Simulation summary

1. Ba3NF3 (space group P21/m): DFT-PBEsol lowest optical phonon at the zone centre (negative if imaginary) 38.07 cm⁻¹, mean electronic relative permittivity 3.892, long-wavelength refractive index (mean over directions) 1.973
2. AuCOBr (space group Pmmn, No. 59): DFT (LDA) (remark: doubtful: it relaxed to a cell whose proportions differ from the given one's by over 8%) lowest optical phonon at the zone centre (negative if imaginary) 30.12 cm⁻¹
3. ordered HgSe0.2Te0.8 (space group R3m, No. 160): DFT-r2SCAN lowest optical phonon at the zone centre (negative if imaginary) 15.22 cm⁻¹, mean lattice thermal conductivity at 300 K 0.699 W/(m K), lattice thermal conductivity across the c axis at 300 K 0.749 W/(m K), mean lattice thermal conductivity at 300 K with a single isotope of each element 0.699 W/(m K); vs observed: HgSe0.2Te0.8 (alloy, zincblende, F-43m): thermal conductivity 0.66 W/(m K) (polycrystal, 293 K, lattice part)
4. Na2Ga2OSe3 (space group C2, No. 5): DFT-r2SCAN lowest optical phonon at the zone centre (negative if imaginary) 64.42 cm⁻¹
5. CdHfN2 (space group R-3m, No. 166): GAM lowest optical phonon at the zone centre (negative if imaginary) 46.87 cm⁻¹, mean electronic relative permittivity 9.984, long-wavelength refractive index (mean over directions) 3.160, birefringence (extraordinary less ordinary index) -0.132
6. Pt3Au2 (space group P-3m1): PET-MAD-S 1.6 (machine-learned potential) lowest optical phonon at the zone centre (negative if imaginary) 20.29 cm⁻¹
7. Sc3MgGa2 (space group P4/mmm, No. 123), on the lattice of Sc3ZnGa2: DFT-HSE06 lowest optical phonon at the zone centre (negative if imaginary) 115.4 cm⁻¹
8. InSbS3 (space group C2/m), +1% biaxial strain in the (100) plane, other dimensions held: HSE06+D3(BJ) lowest optical phonon at the zone centre (negative if imaginary) -38.47 cm⁻¹
9. ordered Mg0.5Hg0.5S (space group P3m1, No. 156): DFT-r2SCAN lowest optical phonon at the zone centre (negative if imaginary) 21.47 cm⁻¹
10. Ba2YO3F (space group P4/nmm, No. 129): DFT-PBEsol lowest optical phonon at the zone centre (negative if imaginary) -40.29 cm⁻¹, mean electronic relative permittivity 3.777, long-wavelength refractive index (mean over directions) 1.944, birefringence (extraordinary less ordinary index) -0.027
11. KTaAs2 (space group I-42d, No. 122), -0.8% biaxial strain in the (001) plane: PET-OMat-S (machine-learned potential) lowest optical phonon at the zone centre (negative if imaginary) 27.90 cm⁻¹
12. VIr2Zn (space group P4/mmm, No. 123), +2% biaxial strain in the (001) plane, other dimensions held: DFT-r2SCAN lowest optical phonon at the zone centre (negative if imaginary) 75.26 cm⁻¹